DFT results

We ran DFT-r2SCAN on InAu₁₄Cr in Amm2 and found that its nearest neighbours (Au–Au) is 2.87 Å, its nearest neighbours (Cr–Au) is 2.88 Å and its nearest neighbours (Au–In) is 2.89 Å.
When Ga₅FeSc in P4/mmm is calculated with DFT-r2SCAN, the largest spin moment within a sphere is 1.98 μB.